Simulation summary

At the r²SCAN, for the best-conducting or the mean polarisation level, MgPdSn [P4/nmm, No. 129] (remark: above a zero of ε1 at 2.61 eV that is too damped to count) shows an energy of the lowest plasmon for the best-conducting or the mean polarisation of 13.79 eV.

According to DFT-r2SCAN, Cu$_2$Al [I4/mmm, No. 139] has a formation energy of -0.22 eV per atom. As measured, Cu2Al (phase not stated) has a formation enthalpy of -16.5 kcal/mol (298 K).

According to DFT-PBEsol, Li$_2$SrCu$_2$As$_2$ [R$\bar{3}$m, No. 166] has a density of 5.20 g/cm³ and a states at Fermi level of 0.17 per eV per atom.

According to DFT-r2SCAN, Li$_2$AlGe [Fm$\bar{3}$m, No. 225] has a density of 3.12 g/cm³, a cohesive energy of 2.82 eV/atom and a states at Fermi level of 0.19 per eV per atom.

At the r²SCAN+rVV10 level, ZnGa$_2$O$_4$ spinel shows a formation energy of -2.07 eV per atom.

At the rev-vdW-DF2 level, Cd2OF2 [P-4m2] shows a formation energy of -1.70 eV per atom.

At the DFT-PBEsol level, NiBe [Pm-3m] shows a theoretical band gap of 0.00 eV.

According to DFT-HSE06, RbIn(OH)$_4$ [C2, No. 5] has a theoretical least direct gap of 5.33 eV.

At the r²SCAN+rVV10 level, ZnIn$_2$Te$_4$ [P$\bar{4}$2m, No. 111] shows a volume of 33.5 Å³ per atom.

According to DFT-r2SCAN, Li2MoF5 [C2/m] has a density of 3.47 g/cm³, an energy above competing phases of 39 meV/atom and a cohesive energy of 4.49 eV/atom.

At the the Wannier-Mott model (on r²SCAN's masses and permittivity) level, InSn$_2$I$_5$ [I4/mcm, No. 140] shows a radius of the exciton by the Wannier-Mott model of 19.1 Å and a binding energy of the exciton by the Wannier-Mott model of 0.049 eV.

At the DFT-r2SCAN level, Tl2HgSnS4 [I-42m] shows a density-of-states mass of the electrons of 0.56 mₑ, an electron mass in the lightest direction of 0.38 mₑ, an electron mass in the heaviest direction of 0.70 mₑ, an electrons' distance to the next band at their edge of 1.35 eV, a density-of-states mass of the holes of 0.83 mₑ and a hole mass in the lightest direction of 0.57 mₑ.

According to r²SCAN+rVV10, CaAl$_2$Te$_4$ [C2/c, No. 15] has a formation energy of -0.88 eV per atom.

According to HSE06 with spin-orbit coupling, CsBiF4 [P21/c] has a valley splitting of the valence edge in HSE06 of 0.000 meV.

According to DFT-r2SCAN, BaCaPd [Pnma, No. 62] has a formation energy of -0.46 eV per atom.

According to r²SCAN+rVV10, Cs$_4$MgGe$_3$Cl$_{12}$ [R3m, No. 160] has a volume of 28.4 Å³ per atom.